Computed values

## EtSH adsorbed on bare monoclinic ZrO2(001), non-dissociative adsorption, θ = 0.93 nm⁻²
HSE06-D3//r2SCAN+rVV10 results
remark: not checked against measurements; the surface is metastable, as it has a lower form; at best metastable, as a reacted form is lower in r2SCAN+rVV10
adsorption energy, negative when adsorption is favourable: -1.27 eV

## SiH2Cl2 adsorbed on Si-terminated IrSi(011) (axes b < a < c) precovered with 7.6 Si per nm², 1.57 nm² cell
r2SCAN+rVV10//rev-vdW-DF2 results
remark: the same calculation in rev-vdW-DF2 missed its lab check on clean surfaces
surface binding energy of the adsorbate, Eb (negative if bound): -0.46 eV

## Zr(NMe2)4 adsorbed on Si(111), with one CH3 on each top Si atom, non-dissociative adsorption, θ = 0.87 nm⁻²
ωB97M-V//r2SCAN+rVV10 results
remark: not checked against measurements
adsorption energy, negative when adsorption is favourable: -0.67 eV

## Al(N(CH3)2)2(Me-amd) adsorbed on Al/Cu-terminated η2-CuAl(001) (axes b < c < a), Me-amd: N,N'-dimethylacetamidinate
RPBE//rev-vdW-DF2 results
remark: the same calculation in rev-vdW-DF2 missed its lab check
surface binding energy of the adsorbate, Eb (negative if bound): -0.88 eV
formation energy relative to Al(s), CH4(g), NH3(g) and H2(g): 7.84 eV

## CH3OH on the (110) surface of molybdenum precovered with 6.2 oxygen atoms per nm², supercell area of 1.12 nm²
RPBE//rev-vdW-DF2 results
remark: the same calculation in rev-vdW-DF2 missed its lab check on clean surfaces
surface binding energy of the adsorbate, Eb (negative if bound): -0.21 eV
change in adsorption energy relative to the clean surface (positive = weaker binding): 0.06 eV

## MoOI3 adsorbed on Si-terminated Mo5Si3(110)
r2SCAN+rVV10//rev-vdW-DF2 results
remark: the same calculation in rev-vdW-DF2 missed its lab check
surface binding energy of the adsorbate, Eb (negative if bound): -4.28 eV
formation energy relative to Mo(s), HI(g), H2O(g) and H2(g): -5.10 eV

## DMATMS on bare GaP(110), non-dissociative adsorption, θ = 0.80 nm⁻²
ωB97M-V//r2SCAN+rVV10 results
remark: the same calculation in r2SCAN+rVV10 missed its lab check
adsorption energy, negative when adsorption is favourable: -1.22 eV

## SiH2Cl2 at Ni-terminated Ni2Si(100) (δ phase, b < a < c axis convention) precovered by 5.7 Cl per nm², supercell area of 1.05 nm²
optB88-vdW//rev-vdW-DF2 results
remark: the same calculation in rev-vdW-DF2 missed its lab check on clean surfaces; the layer rearranges into a higher form than its reference, and a lower one may exist
surface binding energy of the adsorbate, Eb (negative if bound): -1.21 eV

## ZnEt2 adsorbed on bare zinc-blende ZnS(110), coverage 0.82 per nm², intact
r2SCAN+rVV10 results
remark: this method missed its lab check
adsorption energy, negative when adsorption is favourable: -1.09 eV

## Si2Cl6 adsorbed on Co/Si-terminated CoSi(100) precovered with 2.6 Me-amd per nm², 1.56 nm² cell, Me-amd: N,N'-dimethylacetamidinate
r2SCAN+rVV10//rev-vdW-DF2 results
remark: the same calculation in rev-vdW-DF2 missed its lab check on clean surfaces; the slab's lower magnetic state isn't used
surface binding energy of the adsorbate, Eb (negative if bound): -1.48 eV

## O3 on H-terminated Ge(111), all top-layer Ge dangling bonds capped by H, non-dissociative adsorption, θ = 0.80 nm⁻²
rev-vdW-DF2//r2SCAN+rVV10 results
remark: not checked against measurements; at best metastable, as a reacted form is lower in r2SCAN+rVV10
adsorption energy, negative when adsorption is favourable: -0.77 eV

## SiCl4 adsorbed on Si-terminated NiSi2(111) precovered with 8.7 Cl per nm², 1.15 nm² cell
optB88-vdW//rev-vdW-DF2 results
remark: the same calculation in rev-vdW-DF2 missed its lab check on clean surfaces; the surface itself rearranges
surface binding energy of the adsorbate, Eb (negative if bound): -0.48 eV
change in adsorption energy relative to the clean surface (positive = weaker binding): 0.03 eV